Calculated properties

| Compound | Space group | Case | Method | Remark | Result |
|---|---|---|---|---|---|
| gaseous BPhCl2 | - | name: dichloro(phenyl)borane | binary-encounter-Bethe (BEB) theory on G0W0 levels//ωB97X-D3(BJ) | not checked against measurements | electron-impact ionization rate constant (Maxwellian EEDF, T_e = 2 eV) 5.4e-16 m³/s; electron-impact ionization rate constant (Maxwellian EEDF, T_e = 3 eV) 4.5e-15 m³/s; electron-impact ionization rate constant (Maxwellian EEDF, T_e = 5 eV) 3e-14 m³/s; electron-impact ionization rate constant (Maxwellian EEDF, T_e = 10 eV) 1.6e-13 m³/s |
| amorphous InGaZnO4 with 6.9 OH per nm² | - | band of the O-H stretch of OH bonded to two Zn (one mode per cell) at the reacting site before the step O-H* + WF6 → O-WF5* + HF, 1.2 nm² cell | r2SCAN+rVV10 | one small patch, and a learned potential made the glass | average length of the stretching bonds 0.965 Å; Cartesian interatomic force constant along the bond 48.8 eV/Å² |
| the reaction AlH(N(CH3)2)2* → Al(N(CH3)2)2* + H* on Al/Ru-terminated RuAl(110) | - | - | harmonic transition-state theory on RPBE//rev-vdW-DF2 | - | log10 of the forward rate coefficient in s⁻¹ at 200 °C 10.6; log10 of the forward rate coefficient in s⁻¹ at 300 °C 11.1; log10 of the forward rate coefficient in s⁻¹ at 400 °C 11.5; log₁₀ of the surface reaction probability per collision from the gas phase at 300 °C 0.0 |
| 3C-silicon carbide | - | B-for-Si substitution complexed with a B-for-Si substitution, 3C polytype, charge -1, Cs symmetry, local vibrational mode: the highest of 4, mostly of atoms other than the defect's B and B, in a phonon gap | r²SCAN | its lab check passed, but had no case like this | harmonic isotope shift for ¹¹B → ¹⁰B at both B atoms of the defect 1.7 cm-1 |
| hydrogen-passivated Si0.5Ge0.5(100)-2×1 surface with a single H bonded to every dimer atom | - | etch step (*Si)GeF3 + HF(g) + H2O(g) → *SiH + GeF4(g) + H2O(g) (HF breaking the last Ge-Si back bond, with H2O as the proton's relay; once the site has reacted with 2 HF), initial coordination shell of the reacting Ge: 3 F at 1.73, 1.75 and 1.75 Å plus 1 Si at 2.39 Å, scissile bond 2.39 Å, supercell area 1.22 nm² | r2SCAN+rVV10 | this method missed its lab check on barriers; a lower path may exist; one random arrangement of the alloy | E_act (adsorbed reactants → TS) 2.25 eV; TS energy relative to isolated reactants 1.19 eV |
| unmodified HfO2(-111) in the monoclinic phase | - | ordered monolayer of the phosphonic acid C6H2F5O3P (R-PO(OH)2 → RPO3H* + H*, R = pentafluorophenyl, H* on a surface anion) | r2SCAN+rVV10 on rev-vdW-DF2 geometries | this kind of calculation missed its lab check; at one density or more, protons moved, so the layer isn't quite the equation's product | surface density that minimises the energy per molecule, of the two values 2.29 and 3.44 2.29 molecules/nm² |
| isolated Al2O3(010) slab of 10 cation layers built from the θ phase (C2/m) | - | Miller indices referred to a 11.8 × 2.9 × 5.6 Å cell, 3 HF adsorbed per 64 Å² surface cell on each side | LDA on r2SCAN+rVV10 geometries | not checked against measurements; sensitive to the arrangement of H | absolute vacuum-level difference between the two surfaces 0.00 eV |
| free-standing HfO2 slab (parent phase: polar orthorhombic Pca21, orientation: (100), cation layers: 6) | - | c is the polar axis, 1×2 cell, bare, 1 Mg substituting Hf plus 1 missing O per 51 Å² cell, in the film's middle layers | r2SCAN on r2SCAN+rVV10 geometries | not checked against measurements; the doped film is only metastable; includes a rearrangement of a face | Mg dopant solution energy vs. rock-salt MgO taken in and monoclinic HfO2 expelled 1.567 eV per Mg; unsigned change in vacuum-level step relative to the undoped film 0.23 eV |
| Ge4Se3S | P-1 | Gd-for-Ge substitution, chemically ordered alloy, 2i lattice site, coordination shell of 1 S and 2 Se with mean radius 2.53 Å | r2SCAN+rVV10 | - | closest gadolinium–sulfur distance, charge state +1 2.80 Å; displacement of Gd from the lattice site in charge state +1 0.55 Å |
| a-InGaZnO (In:Ga:Zn = 4:1:1) | - | O atom (bonded to 4 In; 3.17 Å from the defect) at interstitial H (charge +1; as a hydroxyl; nearest metals In at 2.6 Å, In at 2.7 Å, In at 2.7 Å, In at 3.0 Å and In at 3.1 Å) | r²SCAN | not checked against measurements; a learned potential made the glass; without the cell's charged background, about 0.2 eV higher per unit of positive charge; with the core hole its sign may differ | initial-state O 1s binding energy relative to the average for oxygen in the defect-free film 0.43 eV; initial-state O 1s core-level binding energy shift relative to the same atom in the defect-free structure 0.12 eV |
| interstitial Zr in amorphous Si3N4 | - | for q = +3, averaged over cells with only the lowest-energy site of each counted | r²SCAN | a learned potential made the glass; the guest binds to a flaw of the glass in some cells | Bader charge on the Zr atom 2.03 e; spin moment of the whole cell (N↑ − N↓) 1 μB |
| amorphous In-Zn-O with In:Zn = 1:5 | - | O atom (bonded to 4 Zn; 3.49 Å from the defect) at an O vacancy (charge 0; the missing O was bonded to 1 In and 3 Zn; nearest metals Zn at 1.5 Å, Zn at 2.0 Å, Zn at 2.4 Å, In at 2.5 Å and Zn at 3.1 Å) | HSE06 on r2SCAN geometries | such values missed their lab check; a learned potential made the glass | ¹⁷O C_Q -2.28 MHz |
| Ge(111) with one H on each top Ge atom | - | etch step (*Ge)3GeBr + HF(g) → (*Ge)2GeBrF + *GeH (HF breaking the Ge-Ge back bond), 1.25 nm² supercell | transition-state theory on RPBE//r2SCAN+rVV10 | r2SCAN+rVV10 missed its lab check on barriers | log10(rate/s⁻¹) per free site, from the gas at 1 Torr and 25 °C -34.5; log10(rate/s⁻¹) per free site, from the gas at 1 Torr and 250 °C -18.4; log10(rate/s⁻¹) per free site, from the gas at 1 Torr and 600 °C -9.7 |
| homogeneous gas reaction in which WBr5 and SiH2Cl2 swap ligands to yield WBr4Cl and SiH2BrCl | - | - | r2SCAN-D4//ωB97X-D3(BJ) | not checked against measurements; strong spin-orbit coupling is left out | H(TS) − H(separated reactants) at 298 K on the doublet (S = 1/2) surface 61.5 kJ/mol |
| one niobium atom incorporated on the platinum sublattice of PtSi at 1.0 Å below the silicon-terminated (011) face | - | lattice parameters b < a < c | rev-vdW-DF2 | - | Nb height above the topmost atoms of the clean surface -0.54 Å; Δr(Nb) relative to the lattice site 0.44 Å; distance between Nb and the closest Si atom 2.50 Å; distance between Nb and the closest Pt atom 2.89 Å; Nb Bader charge 0.90 e; largest shift in a host atom's position 0.21 Å |
| V_O–N complex near the a-HfO2/a-InGaZn4O7 interface | - | d_int = 2.7 Å (in a-InGaZn4O7, from interface #1) | HISS | one site in one model; one charge is only metastable; the glass itself may hold the carrier; the defect moves or rebonds away from this site; includes a wider rearrangement of the stack; an unsure charge correction; its depth differs with its charge; the same calculation in HSE06 missed its lab check | E(+3/+2) − E_V, with E_V of amorphous InGaZn4O7 3.52 eV |
| Pd2Si | P-62m | Cl migration by the interstitial mechanism, on the way Cl takes a site of Pd and pushes that atom out, in the slowest direction, nearly isotropic | RPBE + harmonic transition-state theory on rescaled r2SCAN geometries and vibrations | not checked against measurements; the whole cell distorts at a saddle, so it may depend much on the cell's size; the small cell strains the saddle, raising its energy; the barrier within one plane is at rougher settings; one hop wasn't confirmed by a DFT saddle, so a barrier may be higher; a lower path may have been missed | log₁₀ D (D in m²/s) at 100 °C -32.5; log₁₀ D (D in m²/s) at 400 °C -20.7; log₁₀ D (D in m²/s) at 800 °C -15.5; Arrhenius activation energy E_a of diffusion at 400 °C 1.86 eV; log₁₀ of the diffusivity prefactor in m²/s at 400 °C -6.8 |
| rutile TiO2 with 1 Zn for Ti and 2 Ta for Ti in 16 formula units | - | lowest arrangement found, stress-free, space group Cm, the ideal rutile cell's axes a ≤ b | GGA-PBEsol | not checked against measurements; the rutile cell can't hold a distortion that may lower it | lattice parameter a 4.624 Å; b lattice parameter 4.624 Å; c lattice parameter 2.963 Å; volume per f.u. 31.68 Å^3; maximum deviation from 90° of the angles between lattice vectors 0.1 deg |
| amorphous Si2N2O with 1.7 × 10¹⁴ NH2/cm², 3.4 × 10¹⁴ OH/cm² and 3.4 × 10¹⁴ NH/cm² | - | etch step (*NH)2(*O)Si(OH) + HF(g) + NH3(g) → (*NH)2SiF(OH) + *OH + NH3(g) (HF breaking the Si-O back bond, with NH3 as the proton's relay), reacting Si: initial d(Si-O) = 1.62, 1.66 Å, d(Si-N) = 1.70, 1.73 Å, 1.66 Å bond broken, 1.18 nm² supercell | HSE06-D3(BJ)//r2SCAN+rVV10 | one patch of a glass that a learned potential made; one site of one small amorphous model; the surface is metastable, as it has a lower form | calculated initial thin-slab band gap including surface states 5.19 eV; position of the slab's highest filled level prior to reaction, with the vacuum level set to zero -6.25 eV; position of the slab's lowest empty level prior to reaction, with the vacuum level set to zero -1.06 eV |
| otherwise clean GaAs(111)A-(2×2) | - | reaction H2(g) + Cl* → H* + HCl(g) (exchange with a surface group; the molecule's H atom bonds to the surface group's Cl atom, and the rest of the molecule stays on the surface) at a surface Ga atom, H adsorbed on a neighbouring As atom, 1.66 nm² slab cell | transition-state theory on HSE06-D3(BJ)//r2SCAN+rVV10 | not checked against measurements; the products lie above the transition state | log10(rate/s⁻¹) per free site from the gas at 1 Torr, 400 °C -1.3; log10(rate/s⁻¹) per free site from the gas at 1 Torr, 550 °C 0.0; log10(rate/s⁻¹) per free site from the gas at 1 Torr, 700 °C 0.9 |
| gas-phase formation of Ni(OH)2 and HCl from Ni(OH)Cl and H2O by protonolysis | - | - | ωB97M-V//ωB97X-D3(BJ) | this method missed its lab check on transition metals' reaction enthalpies | ΔH_r(T = 298 K) 73.6 kJ/mol; Gibbs free energy of the products relative to the reactants at 100 °C and 1 bar 78.2 kJ/mol; Gibbs free energy of the products relative to the reactants at 200 °C and 1 bar 79.2 kJ/mol; Gibbs free energy of the products relative to the reactants at 300 °C and 1 bar 80.1 kJ/mol; Gibbs free energy of the products relative to the reactants at 400 °C and 1 bar 80.8 kJ/mol |
| polar Pca2₁ phase of Hf0.5Zr0.5O2 with 6.25 cat.% Ge and 6.25 cat.% Ce | - | stress-free, Hf14Zr14Ge2Ce2O64 SQS supercell, one configuration | HSE06 on r2SCAN+rVV10 geometries | not checked against measurements | calculated E_g (counting any defect levels) 4.0 eV |
| CH2OH* on Rh(111) at an EtCp precoverage of 1.9 nm⁻² | - | supercell area of 1.57 nm² | r2SCAN+rVV10//rev-vdW-DF2 | the same calculation in rev-vdW-DF2 missed its lab check on clean surfaces; the slab's lower magnetic state isn't used | formation energy taking CH4(g), H2O(g) and H2(g) as reference states 1.02 eV |
| gallium nitride | - | In-for-Ga substitution complexed with a Li-for-Ga substitution, charge -1, spin 1/2, about Cs symmetry, nucleus: N with 3 Ga at 1.94 Å and 1 Li at 2.36 Å, with the most spin | HSE | - | ¹⁴N A-tensor eigenvalue of smallest magnitude -6.38 MHz; intermediate-magnitude principal value of the ¹⁴N hyperfine tensor -6.38 MHz; ¹⁴N hyperfine A-tensor eigenvalue with the largest absolute value 102 MHz; core spin-polarisation contribution to the ¹⁴N Fermi contact term -36.6 MHz |
| amorphous HfO2 film on amorphous InGaZnO4 | - | added O atom (bonded to 3 Hf at 2.03 to 2.28 Å; 5.7 Å into the amorphous HfO2 from the interface) at interstitial O (charge -2; 5.8 Å into the amorphous HfO2 from the interface) in a stack | HSE | one small model of the interface; includes a wider rearrangement of the stack; atoms move off their sites | IAO-derived net atomic charge q(O) in the ground state -0.77 e |
| interstitial Mo in amorphous W2C | - | geometry-optimized from the largest cavities, site average | r²SCAN | this method missed its lab check; a learned potential made the glass; an estimate, as the glass settled further at some sites; single hops understate the barrier to diffusion | E_sol at the saddle point of the easiest hop, referenced to bulk Mo 3.58 eV |
| elementary step SiCl2F2* → SiClF2* + Cl* on the Si-terminated ZrSi2(021) surface, axes c < a < b | - | - | RPBE//rev-vdW-DF2 | DFT didn't follow the whole path | saddle-point energy with respect to the gaseous reactant 0.76 eV |
| Si3N4/Al0.25Ga0.75N (polar faces) | - | Ga atom (bonded to 3 N at 1.94 to 1.98 Å; 1.9 Å from the defect's centre; 4.0 Å into the Al0.25Ga0.75N from the interface at the N face (000-1) of Al0.25Ga0.75N) at an N vacancy (charge +1; 3.3 Å into the Al0.25Ga0.75N from the interface at the N face (000-1) of Al0.25Ga0.75N) in a stack | r2SCAN ΔSCF on HSE06 geometries | atoms' shifts narrowly missed their lab check; one small model of the interface | shift in the gallium 2p core-electron binding energy from its mean inside the pristine Al0.25Ga0.75N 0.45 eV |
| β-silicon nitride | - | Pd-for-Si substitution, charge -3, spin 1/2, about C1 symmetry, nucleus: N with 3 Si at 1.72 to 1.80 Å, 3.03 Å from the atom with the most spin | r2SCAN on HSE06 geometries | in a test radical the isotropic part was over 25% off the all-electron value | ¹⁴N Fermi contact hyperfine constant 3.67 MHz; ¹⁴N anisotropic hyperfine constant b (A∥ = a + 2b) 0.47 MHz |
| amorphous Ga-Zn-O with Ga:Zn = 2:1 | - | O atom (bonded to 2 Ga and 1 Zn at 1.83 to 1.89 Å), no defects, quench #5 | r2SCAN with semicore states | such values missed their lab check; a learned potential made the glass | ¹⁷O C_Q 6.04 MHz |
| amorphous In-Ga-O with In:Ga = 2:1 | - | O atom (bonded to 4 In; 2.90 Å from the defect) at an O vacancy (charge +2; the missing O was bonded to 3 In; nearest metals In at 1.8 Å, In at 2.1 Å, In at 2.5 Å, In at 3.3 Å and Ga at 3.3 Å) | r²SCAN | not checked against measurements; a learned potential made the glass; includes a lasting rearrangement of the glass; without the cell's charged background, about 0.2 eV higher per unit of positive charge; with the core hole its sign may differ | initial-state O 1s binding energy relative to the average for oxygen in the defect-free film 0.14 eV; initial-state O 1s core-level binding energy shift relative to the same atom in the defect-free structure 0.03 eV |
| isolated Ag adatom on 2 ML of pseudomorphic Ag on Ru(0001) | - | - | RPBE | the same calculation in r2SCAN+rVV10 missed its lab check on metal adatoms; a lower site may have been missed; the adatom is metastable, as it's lower once it enters or rearranges the surface; the added element's arrangement is assumed | energy of adsorption from the free atom (negative for stable adsorption) -2.379 eV |